DFT results

monoclinic Ag2HgSiS2Se2 (space group C2, No. 5), substitutional bromine on the sulfur site, 1 of 8 replaced by HSE06 => computed largest spacing between adjacent energy levels near the Fermi level 0.938 eV, computed energy separation between the highest filled and lowest empty states 0.000 eV
trigonal Al2BP2As (space group P3m1, No. 156) by DSH => computed largest spacing between adjacent energy levels near the Fermi level 1.861 eV, computed energy separation between the highest filled and lowest empty states 1.861 eV